Computed values

r²SCAN run on reduced-density amorphous InGaZnO4 (ρ = 5.53 g cm⁻³), O atom (bonded to 2 Ga and 1 Zn; 2.95 Å from the defect) at an O vacancy holding two H (charge 0; as two H on metals; the missing O was bonded to 1 In and 2 Ga; nearest metals Ga at 1.6 Å, In at 2.2 Å, Ga at 2.5 Å, Zn at 2.9 Å and Ga at 3.6 Å) (remark: such values missed their lab check; a learned potential made the glass) finished: quadrupole coupling C_Q of ¹⁷O = 5.40 MHz, field-gradient asymmetry η = 0.77